Simulation summary

Crystal & System & Theory & Remark & Minimum Hf-O distance between adsorbate Hf and surface O [angstrom] & Largest Hf-O bond length change upon adsorption [angstrom] \\
\hline
Hf(OEt)4 adsorbed on amorphous SiO2 with 4.1 Si-CH3 per nm² & molecular adsorption, coverage 0.34 nm⁻² & r2SCAN+rVV10 & one small patch, and a learned potential made the glass & 2.65 & 0.037 \\